Simulation summary

orthorhombic LaCeNi5Cu5 [Amm2] by DFT-PBE -> formation energy -0.26 eV/atom
rhombohedral Ti2CN [R-3m], oxygen substitutional on carbon (OC), 14.3% O doping by DFT-r2SCAN -> mean density of states in a window of roughly ±0.4 eV centred on EF 0.319 states/eV per atom